Calculated properties

compound, space group, case, experimental value, functional, remark, result
eriochalcite (H4CuO2Cl2), -, -, -, LDA+U, doubtful, directional harmonic mean hole mass ⟨1/mh*⟩⁻¹ 1.148 m_e
SrGaTaO5, C2/c, "+1.5% uniaxial strain along [010], other dimensions held", -, DFT-r2SCAN, -, directional harmonic mean hole mass ⟨1/mh*⟩⁻¹ 2.519 m_e; strain energy per atom 2.285 meV atom⁻¹; uniaxial stress σ (positive in tension) 3.825 GPa
trigonal CdZn5Se4Te2, P31m, -1.6% (0001) biaxial strain, -, GLLB-SC, -, directional harmonic mean hole mass ⟨1/mh*⟩⁻¹ 0.280 m_e
zinc-blende cadmium selenide, F-43m, +2.4% (110) biaxial strain, unstrained CdSe (P63mc): hole mass = 0.6 m_e, mBEEF, -, directional harmonic mean hole mass ⟨1/mh*⟩⁻¹ 0.279 m_e; strain energy per atom 7.276 meV atom⁻¹; mean in-plane normal stress in the tension-positive convention 1.863 GPa
tetragonal Rb2LiAuH6, I4/mmm, -1% axial strain in the [100] direction, -, TASK, doubtful, directional harmonic mean hole mass ⟨1/mh*⟩⁻¹ 1.090 m_e
tetragonal LiCu2InTiSe4, P-42m, -, -, DFT-HSE06, doubtful, directional harmonic mean hole mass ⟨1/mh*⟩⁻¹ 0.758 m_e
triclinic MnC18N5H16O4, P-1, +1.5% axial strain in the [001] direction, -, mBEEF, doubtful, directional harmonic mean hole mass ⟨1/mh*⟩⁻¹ 1.452 m_e
monoclinic Al7N2P2As3, Cm, -, -, r2SCAN+rVV10, -, directional harmonic mean hole mass ⟨1/mh*⟩⁻¹ 0.420 m_e
monoclinic Ca2LaNbO6, P2_1/c, -1% axial strain in the [001] direction, -, DFT-r2SCAN, -, directional harmonic mean hole mass ⟨1/mh*⟩⁻¹ 3.029 m_e; strain energy per atom 0.635 meV atom⁻¹; uniaxial stress σ (positive in tension) -1.308 GPa
monoclinic tritin tetroxide (Sn3O4), P2_1/c, -1.5% axial strain in the [001] direction, -, LAK, -, directional harmonic mean hole mass ⟨1/mh*⟩⁻¹ 2.445 m_e
rhombohedral AgYIn2I6, R3, -, -, r2SCAN-L, doubtful, directional harmonic mean hole mass ⟨1/mh*⟩⁻¹ 1.582 m_e
monoclinic Mg4S2I3Br, Cm, lattice fixed to that of Mg4Se2I3Br, -, r2SCAN+D3(BJ), -, directional harmonic mean hole mass ⟨1/mh*⟩⁻¹ 0.621 m_e; GH 11.79 GPa; Young's modulus E in the Hill approximation 28.96 GPa; ν (Hill average) 0.229
wurtzite magnesium selenide, P6_3mc, "uniaxial strain ∥ [11-20]: -2.25%, transverse dimensions constant", -, GLLB-SC, -, directional harmonic mean hole mass ⟨1/mh*⟩⁻¹ 0.689 m_e
rhombohedral GaAlAs2, R3m, -, -, optB88-vdW, -, directional harmonic mean hole mass ⟨1/mh*⟩⁻¹ 0.156 m_e
monoclinic C6H7N3O3, P2_1/c, -, -, rVV10, doubtful, directional harmonic mean hole mass ⟨1/mh*⟩⁻¹ 5.078 m_e
monoclinic ScInSe3, P2/m, -, -, DFT-r2SCAN, -, directional harmonic mean hole mass ⟨1/mh*⟩⁻¹ 0.703 m_e